ordered InP0.75Sb0.25 (space group No. 38)
functional: GFN1-xTB (tight binding)
lowest zone-center optical phonon frequency (negative if imaginary): -31.71 cm-1

Ni3In2Ge (space group No. 191), at the lattice parameters of Ni3In2Sn
functional: SevenNet-0 (machine-learned potential)
lowest zone-center optical phonon frequency (negative if imaginary): -53.85 cm-1

hexagonal Mg3BN3
functional: rVV10
lowest zone-center optical phonon frequency (negative if imaginary): 52.07 cm-1

V2MoRe (space group No. 216)
functional: r²SCAN
lowest zone-center optical phonon frequency (negative if imaginary): 209.6 cm-1